Simulation summary

At the ωB97M-V//ωB97X-D3(BJ) level, gaseous AlBr3(SMe2) (name: tribromo(dimethyl sulfide)aluminium) shows a contribution of sulfur 3p atomic orbitals to the molecular orbital holding the excess electron in the dissociated anion of 85 %, a contribution of bromine 4p atomic orbitals to the molecular orbital holding the excess electron in the dissociated anion of 7 %, a contribution of hydrogen 1s atomic orbitals to the molecular orbital holding the excess electron in the dissociated anion of 5 % and a square root of the mean-square radius of the fragmented anion's excess-electron orbital of 1.7 Å.
At the ωB97M-V//ωB97X-D3(BJ) level, gaseous CF3SH (name: trifluoromethanethiol) shows a contribution of sulfur 3p atomic orbitals to the molecular orbital holding the excess electron in the dissociated anion of 35 %, a contribution of carbon 2p atomic orbitals to the molecular orbital holding the excess electron in the dissociated anion of 35 %, a contribution of fluorine 2p atomic orbitals to the molecular orbital holding the excess electron in the dissociated anion of 13 %, a contribution of carbon 2s atomic orbitals to the molecular orbital holding the excess electron in the dissociated anion of 10 %, a proportion of the fragmented anion's extra-electron orbital not accounted for by shells occupied in the isolated atoms of 7 % and a square root of the mean-square radius of the fragmented anion's excess-electron orbital of 1.7 Å.
At the ωB97M-V//ωB97X-D3(BJ) level, gaseous SH(NEtMe) (name: (ethylmethylamido)hydridosulfur) shows a contribution of sulfur 3p atomic orbitals to the molecular orbital holding the excess electron in the dissociated anion of 93 % and a square root of the mean-square radius of the fragmented anion's excess-electron orbital of 1.6 Å.